formula & case & functional & remark & segregation energy relative to a substitutional site in bulk Cu (negative = favorable segregation) [eV] \\
\hline
Zn at the Σ9 (221)[1-10] symmetric tilt grain boundary in fcc Cu & substituting for Cu 1.6 Å from the boundary plane, one solute atom per 0.77 nm² & r2SCAN meta-GGA & this method missed its lab check & -0.05 \\